Computed values

r²SCAN+rVV10 gives elpasolite NaCs₂SbCl₆ a bulk modulus B of 24 GPa. r²SCAN+rVV10 predicts that In32P31S (P-43m) has a bulk modulus B of 67 GPa. r²SCAN+rVV10 predicts that TiCdO₃ (Pna2₁, #33) has a bulk modulus B of 183 GPa. When TiCdO3 (perovskite, Pnma) is measured, the bulk modulus is 212 GPa (isotropic aggregate). r²SCAN+rVV10 gives Tb₅PbTe₄ (I4/m, #87) a bulk modulus B of 67 GPa. r²SCAN gives Ga₄Co₃Mn (P4/mmm, #123) a bulk modulus B of 155 GPa. r²SCAN predicts that AgCu₄Pr (F4̄3m, #216) has a bulk modulus B of 109 GPa. r²SCAN+rVV10 gives BiZnO3 (R3) a bulk modulus B of 137 GPa. r²SCAN predicts that WLaBO₆ (P2₁, #4) has a bulk modulus B of 113 GPa.